A defect pair of a substitutional Ti impurity at the Ga site and a substitutional Si impurity at the Ga site in β-Ga$_2$O$_3$ (No. 12) (charge +1, spin 1/2, on the Ga site with 4 O at a mean 1.84 Å and the Ga site with 6 O at a mean 2.00 Å, about Cs symmetry, nucleus: O with 2 Ga at 1.82 to 1.93 Å and 1 Ti at 2.00 Å, 2.0 Å from the atom with the most spin, mean of 2 alike) was studied in DFT-HSE06, where its ¹⁷O isotropic hyperfine coupling constant equals 5.19 MHz, its axial component of the ¹⁷O hyperfine tensor, (A∥ − A$_{iso}$)/2 equals -2.29 MHz, its ¹⁷O quadrupolar coupling constant C$_Q$ equals -3.96 MHz, its EFG asymmetry parameter η equals 0.85, its site spin magnetisation (Voronoi-cell integration) equals 0.019 electrons and its s-projected spin magnetization within the atom's PAW sphere equals -0.001 electrons. pristine rutile GeO$_2$(110) after adsorption of 1.9 HCl/nm² (simulation cell with a 1.07 nm² cross-section parallel to the surface) was studied in r2SCAN+rVV10 (remark: sensitive to the slab's thickness), where its vacuum potential energy step change from the unmodified surface, relative to the deep-slab potential equals -0.20 eV. Within r2SCAN+rVV10, an N atom (in C6H18N3Zr; bonded to 2 C and Zr, and to Zr of the surface) of the adsorbed product of the step O-H* + Zr(NMe2)4 → O-Zr(NMe2)3* + HNMe2 on monoclinic ZrO$_2$(001) hydroxylated to 7.5 bridged OH groups/nm² (surface concentration Γ = 0.93 nm⁻²) (remark: the product may have lower forms) is found to have a d_N-C of 1.47 angstrom, a d_N-Zr of 2.20 angstrom, a N–Zr bond length to the surface of 2.52 angstrom and a height z (z = 0 at the top heavy atom of the adsorbate-free surface) of 1.3 angstrom. Within ωB97M-V/C-PCM//B3LYP-D4 with no outer waters, the association equilibrium [In(C$_6$H$_4$O$_2$)$_2$(H$_2$O)$_2$]⁻ + C$_6$H$_4$O$_2$²⁻ ⇌ [In(C$_6$H$_4$O$_2$)$_3$]³⁻ + 2 H$_2$O in water (ligand, in any protonation state: catecholate) (remark: the same calculation in ωB97M-V/SMD missed its lab check) is found to have a log10 K$_{assoc}$ at T = 25 °C of 26.5. Within r2SCAN+rVV10 with HSE06 band edges, an interstitial F atom in BiSbTe$_3$ (No. 10) (ordered phase of the alloy) (remark: a lower state may be missing; a charge may not be stable; a further charge may be stable; this method missed its lab check) is found to have a max. stable charge state q of 1 e and a lowest stable defect charge state of -1 e. B migration by the interstitial mechanism in TiSi2 (Cmcm) (on the way B takes a site of Si and pushes that atom out, at the highest saddle for diffusion along [001], B next to 2 Ti and 4 Si) was studied in DFT-r2SCAN, where its energy ħω of the lower of the two B modes transverse to the diffusion path (frozen lattice) equals 76 meV and its higher vibrational energy ħω of B perpendicular to the migration path (host atoms fixed) equals 109 meV. An In atom (bonded to 5 O; 2.77 Å from the defect) at interstitial H (charge +1; as a hydroxyl; nearest metals Ga at 2.6 Å, In at 2.7 Å, In at 2.8 Å, In at 2.8 Å and Ga at 3.1 Å) in In-Ga-O in the amorphous phase (In:Ga at. ratio 2:1) was studied in DFT-r2SCAN (remark: such values missed their lab check, which had only other elements; a learned potential made the glass), where its ¹¹⁵In nuclear quadrupole coupling constant (C_Q) equals 108 MHz and its EFG asymmetry parameter η equals 0.79. Si$_2$H$_6$* ⟶ SiH$_3$SiH$_2$* + H* on a 2.7 nm⁻² Cp-precovered, Si-terminated CoSi$_2$(111) surface (1.49 nm² of surface per periodic cell) was studied in harmonic transition-state theory on RPBE//rev-vdW-DF2 (remark: the barrier may be far too high, as the path may not begin at the reactant's lowest pose; the layer rearranges into a higher form than its reference, and a lower one may exist; the search may have missed a lower arrangement of the layer; DFT didn't follow the whole path), where its log₁₀ of the reaction probability per gas-surface collision at 300 °C, without blocking by the layer equals -11.4.